DFT results

Formula & System & Functional & Remark & ¹⁷O quadrupolar coupling constant C_Q [MHz] & Electric-field-gradient (EFG) asymmetry η \\
\hline
amorphous-phase InGaZnO₄ & O atom (bonded to 1 In and 2 Ga; 3.30 Å from the defect) at an O vacancy holding one H (charge +1; as H on metal; the missing O was bonded to 3 In and 1 Ga; nearest metals In at 2.2 Å, Ga at 2.3 Å, In at 2.3 Å, In at 2.7 Å and Ga at 3.6 Å) & DFT (r2SCAN) & such values missed their lab check; a learned potential made the glass & 4.89 & 0.61 \\